PBEsol+U predicts that Zr3TiO (Pm-3m) has a D(E) averaged from about 0.2 eV below to about 0.2 eV above E$_{F}$ of 0.852 states/eV per atom, a Hill shear modulus of 70.65 GPa, a Young's modulus E in the Hill approximation of 181.5 GPa, a C11 of 228.7 GPa, a C12 of 96.43 GPa and a C44 of 73.81 GPa.
DFT-r2SCAN gives Zr2TiPtSi4 (Pm) (remark: doubtful: the average over energy may be far from the value at the Fermi level itself, and can even change the other way) a D(E) averaged from about 0.2 eV below to about 0.2 eV above E$_{F}$ of 0.374 states/eV per atom.
DFT-r2SCAN gives TiPSe (Immm) a D(E) averaged from about 0.2 eV below to about 0.2 eV above E$_{F}$ of 0.172 states/eV per atom.
WC predicts that tetragonal dimanganese boride (I4/mcm) (lattice fixed to that of Co$_{2}$B) has a D(E) averaged from about 0.2 eV below to about 0.2 eV above E$_{F}$ of 1.002 states/eV per atom.
DFT-PBEsol gives orthorhombic Li$_{2}$AuZr (Pmm2) a D(E) averaged from about 0.2 eV below to about 0.2 eV above E$_{F}$ of 0.605 states/eV per atom, a mean Fermi velocity ⟨v$_{F}$⟩ of 3.705 10⁵ m/s, a Hill shear modulus of 19.90 GPa, a Young's modulus E in the Hill approximation of 51.45 GPa, an isotropically averaged Drude plasma energy of 3.945 eV and a (ρλ)_avg over directions of 14.18 10⁻¹⁶ Ω m².
DFT-HSE06 predicts that rhombohedral AlAg$_{2}$Ba (R$\bar{3}$m) (lattice fixed to that of BaCu$_{2}$Al) has a D(E) averaged from about 0.2 eV below to about 0.2 eV above E$_{F}$ of 0.409 states/eV per atom and a mean Fermi velocity ⟨v$_{F}$⟩ of 7.486 10⁵ m/s.
DFT-PBEsol predicts that hexagonal SbCu (P6$_{3}$/mmc) has a D(E) averaged from about 0.2 eV below to about 0.2 eV above E$_{F}$ of 0.424 states/eV per atom, a mean Fermi velocity ⟨v$_{F}$⟩ of 7.926 10⁵ m/s, an isotropically averaged Drude plasma energy of 7.727 eV, a ħω_p,ab of 7.606 eV, a free-carrier plasma energy in the c direction of 7.963 eV and a (ρλ)_avg over directions of 8.525 10⁻¹⁶ Ω m².
WC gives CrB-type YSi (Cmcm) (-4.5% uniaxial strain along [010], other dimensions held) a D(E) averaged from about 0.2 eV below to about 0.2 eV above E$_{F}$ of 0.516 states/eV per atom, a mean Fermi velocity ⟨v$_{F}$⟩ of 4.413 10⁵ m/s, an E$_{strained}$ − E$_{unstrained}$ of 32.89 meV per atom and a σ (uniaxial, tension positive) of -11.48 GPa.
DFT-r2SCAN predicts that monoclinic Pb$_{2}$Ge$_{3}$C (Cm) has a D(E) averaged from about 0.2 eV below to about 0.2 eV above E$_{F}$ of 0.123 states/eV per atom.
DFT (LDA) gives orthorhombic PtRhWV (Pmmm) ([100]–[001] shear strain: +1.5%) a D(E) averaged from about 0.2 eV below to about 0.2 eV above E$_{F}$ of 0.565 states/eV per atom and a mean Fermi velocity ⟨v$_{F}$⟩ of 5.700 10⁵ m/s.
DFT-PBEsol predicts that trigonal GaIn$_{2}$As$_{2}$Sb (P3m1) (-0.8% axial strain in the [0001] direction) has a D(E) averaged from about 0.2 eV below to about 0.2 eV above E$_{F}$ of 0.067 states/eV per atom, an E$_{strained}$ − E$_{unstrained}$ of 0.505 meV per atom and a σ (uniaxial, tension positive) of -0.713 GPa.
r2SCAN+rVV10 gives tetragonal CuRh (P4/mmm) a D(E) averaged from about 0.2 eV below to about 0.2 eV above E$_{F}$ of 1.001 states/eV per atom, a mean Fermi velocity ⟨v$_{F}$⟩ of 3.924 10⁵ m/s, a spin polarization near E$_{F}$ of -48.41 % and a largest single-site spin moment (m$_{max}$) of 0.865 μ_B.
vdW-DF gives tetragonal Al$_{7}$Cu (P4/mmm) (lattice fixed to that of AgAl$_{7}$) (remark: doubtful) a D(E) averaged from about 0.2 eV below to about 0.2 eV above E$_{F}$ of 0.395 states/eV per atom.
DFT-HSE06 gives Au2Cu2SnSb (R3m) a D(E) averaged from about 0.2 eV below to about 0.2 eV above E$_{F}$ of 0.301 states/eV per atom.
optB86b-vdW predicts that orthorhombic Mn$_{2}$SiSe$_{4}$ (Cmmm) has a D(E) averaged from about 0.2 eV below to about 0.2 eV above E$_{F}$ of 0.252 states/eV per atom and a largest single-site spin moment (m$_{max}$) of 4.012 μ_B.
DFT-r2SCAN gives SnSiC (P-3m1) (on the lattice of GeSiC) a D(E) averaged from about 0.2 eV below to about 0.2 eV above E$_{F}$ of 0.106 states/eV per atom.